Formula; Case; Functional; Remark; Result
clean ruthenium (10-10) surface; "reaction [C6H5N]H* + Ru(EtCp)2 → [C6H5N]Ru(EtCp)* + EtCpH (Ru(EtCp)2 = bis(ethylcyclopentadienyl)ruthenium) at a full inhibitor layer of aniline (bound by aniline → C6H6N* + ½ H2; 3.3 per nm²), 0.92 nm² of surface per supercell"; r2SCAN+rVV10; "not checked against measurements; a spectator ligand has slipped on or left its metal; an unconfirmed saddle; crowded by its periodic images; r2SCAN+rVV10's magnetism here may be an artefact"; activation barrier (from the adsorbed state) 3.47 eV
clean amorphous HfO2; reaction HfCp(NMe2)3 → Hf(C5H5)(NMe2)2* + NMe2* (HfCp(NMe2)3 = (cyclopentadienyl)tris(dimethylamido)hafnium), 1.19 nm² of surface per supercell; ωB97M-V//r2SCAN+rVV10; "r2SCAN+rVV10 missed its lab check on barriers; crowded by its periodic images; one patch of a glass that a learned potential made"; activation barrier (from the adsorbed state) 0.24 eV
clean copper (111) surface; "reaction C4H9S* + H2O → Et2S + OH* at a full inhibitor layer of diethyl sulfide (bound by Et2S → C4H9S* + ½ H2; 2.7 per nm²), 1.48 nm² of surface per supercell"; r2SCAN+rVV10; this method missed its lab check on layers' densities and losses; "activation barrier (from the adsorbed state) 0.60 eV; transition-state energy (relative to the separated reactants) 0.17 eV; reaction energy (from the separated reactants to the adsorbed products) -0.97 eV; reaction energy (from the separated reactants to the separated products) 0.04 eV; desorption energy of the gaseous product 1.01 eV"
β-Si3N4(0001) with 6.0 OH and 6.0 NH per nm², carrying the product of O-H* + Mo(NMe2)4 → O-Mo(NMe2)3* + HNMe2; reaction Mo(NMe2)3* + H2 → MoH(NMe2)2* + HNMe2, 1.50 nm² of surface per supercell; rev-vdW-DF2//r2SCAN+rVV10; "not checked against measurements; a bond of the adsorbed molecule is much longer than in the gas; the precursor's own reaction is doubtful; the slab has a lower form"; activation barrier (from the adsorbed state) 1.08 eV
amorphous Al2O3 with 7.2 OH per nm²; "reaction O-H* + MoO2(acac)2 → O-MoO2(acac)* + Hacac (MoO2(acac)2 = bis(acetylacetonato)dioxomolybdenum) at a full inhibitor layer of bis(dimethylamino)dimethylsilane (bound by SiMe2(NMe2)2 + H* → SiC4H12N* + C2H7N; 1.8 per nm²), 1.11 nm² cell"; r2SCAN+rVV10; "not checked against measurements; a higher saddle may lie on the way; an unconfirmed saddle; crowded by its periodic images; one patch of a glass that a learned potential made; the slab has a lower form"; activation barrier (from the adsorbed state) 0.81 eV
amorphous Ta2O5 with 4.7 OH per nm², carrying the product of O-H* + Mo(C6H6)2 → O-Mo(C6H6)(C6H6·H)*; reaction Mo(C6H6)(C6H6·H)* + H2 → Mo(C6H6·H)(H2)* + C6H6 (with the co-reactant's H-H bond parted), 1.27 nm² cell; r2SCAN+rVV10; "not checked against measurements; a lower path may exist; from a constrained structure, not a true saddle; one patch of a glass that a learned potential made; the slab has a lower form"; "activation barrier (from the adsorbed state) 1.06 eV; transition-state energy (relative to the separated reactants) 0.98 eV"
bare TiN(100); "reaction SiMe2(C2H4CF3)(NMe2) → C7H15F3NSi* + H* (by C-H scission, on the surface's metal atoms; SiMe2(C2H4CF3)(NMe2) = (dimethylamino)dimethyl(3,3,3-trifluoropropyl)silane), 1.16 nm² cell"; RPBE//r2SCAN+rVV10; r2SCAN+rVV10 missed its lab check on barriers; "activation barrier (from the adsorbed state) 1.79 eV; transition-state energy (relative to the separated reactants) 2.68 eV"
Ge(100)-(2×1):H with one H per dimer atom; reaction Ge-H* + aniline → Ge-NHPh* + H2, 1.28 nm² of surface per supercell; rev-vdW-DF2//r2SCAN+rVV10; "r2SCAN+rVV10 missed its lab check on barriers; a lower path may exist"; "activation barrier (from the adsorbed state) 1.93 eV; transition-state energy (relative to the separated reactants) 1.57 eV"
H-terminated Si0.5Ge0.5(100)-(2×1) (one H per dimer atom); reaction MoO2Cl2 → MoO2Cl2* (in which the surface's Ge-Si bond parts), 1.22 nm² of surface per supercell; optB88-vdW//r2SCAN+rVV10; "r2SCAN+rVV10 missed its lab check on barriers; a spin crossing wasn't calculated; one random arrangement of the alloy"; "activation barrier (from the adsorbed state) 0.90 eV; transition-state energy (relative to the separated reactants) 0.37 eV"
clean tungsten (110) surface; "reaction C4H12NSi* → CH3* + C3H9NSi* at a full inhibitor layer of bis(dimethylamino)dimethylsilane (bound by SiMe2(NMe2)2 → SiC4H12N* + C2H6N*; 1.3 per nm²), 1.48 nm² of surface per supercell"; r2SCAN+rVV10; this method missed its lab check on layers' densities and losses; activation barrier 0.74 eV
2×1 reconstruction of Si(100) with one NH2 and one H coadsorbed on each dimer and NH2 at the same end of every dimer in a row; reaction N-H* + RuO4 → N-RuO3(OH)*, 1.18 nm² of surface per supercell; rev-vdW-DF2//r2SCAN+rVV10; "r2SCAN+rVV10 missed its lab check on barriers; a lower, reacted state exists; an electron probably moves on adsorption"; activation barrier (from the adsorbed state) 1.07 eV
clean molybdenum (110) surface; "reaction [C5H4N]* + MoF6 → F* + [C5H4N]MoF5* at a full inhibitor layer of pyridine (bound by pyridine → C5H4N* + ½ H2; 4.6 per nm²), 1.54 nm² of surface per supercell"; optB88-vdW//r2SCAN+rVV10; "not checked against measurements; from a constrained structure, not a true saddle; the adsorbed precursor is ionized, so this holds only at about one per cell"; activation barrier (from the adsorbed state) 2.08 eV
Cu2O(100) with 5.6 bridging OH per nm² (a model of copper's native oxide), carrying the product of O-H* + Ru(EtCp)(dmpd) → O-Ru(EtCp)* + Hdmpd; reaction Ru(EtCp)* + H2 → RuH(EtCp)* + H* (with that H on an atom that held the fragment), 1.43 nm² of surface per supercell; r2SCAN+rVV10; "not checked against measurements; the precursor's own reaction is doubtful"; "activation barrier (from the adsorbed state) 0.96 eV; transition-state energy (relative to the separated reactants) 0.87 eV; reaction energy (from the separated reactants to the adsorbed products, with the surface annealed) -0.19 eV"
disordered RuO2 layer on Ru(0001), with 3.8 OH per nm² (a model of ruthenium's native oxide), carrying the product of O-H* + MoF6 → O-MoF5* + HF; reaction MoF5* + H2 → MoHF4* + HF, 1.57 nm² cell; RPBE//r2SCAN+rVV10; "not checked against measurements; its electronic state is in doubt; one patch of a glass that a learned potential made; the precursor's own reaction is doubtful"; "activation barrier (from the adsorbed state) 0.85 eV; transition-state energy (relative to the separated reactants) 1.00 eV"
clean cobalt (0001) surface; "reaction MoCl5 → MoCl5* (between the inhibitors) at a full inhibitor layer of ethanol (bound by EtOH → C2H5O* + ½ H2; 5.4 per nm²), 1.47 nm² of surface per supercell"; rev-vdW-DF2//r2SCAN+rVV10; "not checked against measurements; the adsorbed precursor is ionized, so this holds only at about one per cell; the inhibitors move aside, over an unknown barrier; the top may be a constrained point on the way into the layer"; activation barrier (from the adsorbed state) 0.54 eV
α-cristobalite SiO2(101) surface with 4.9 Si-H groups per nm²; reaction Si-H* + Mo(PhEt)2 → Si-Mo(PhEt)(PhEt·H)* (Mo(PhEt)2 = bis(ethylbenzene)molybdenum), 1.63 nm² of surface per supercell; r2SCAN+rVV10; "this method missed its lab check on barriers; a lower path may exist; the saddle may be that of another motion"; "activation barrier (from the adsorbed state) 1.78 eV; transition-state energy (relative to the separated reactants) 1.20 eV"